Simulation summary

With r2SCAN+rVV10, we obtain for an Er-on-Sb substitution in stibnite (Sb$_{2}$S$_{3}$) (on the 4c site with 5 S neighbours at a mean 2.70 Å) a distance from the Er atom to its nearest neighbour, S (charge +2) of 2.67 Å, a displacement of the Er atom from the lattice site (charge +2) of 0.87 Å, a distance from the Er atom to its nearest neighbour, S (charge 0) of 2.73 Å, a displacement of the Er atom from the lattice site (charge 0) of 0.41 Å, a distance from the Er atom to its nearest neighbour, S (charge -2) of 2.75 Å and a displacement of the Er atom from the lattice site (charge -2) of 0.40 Å.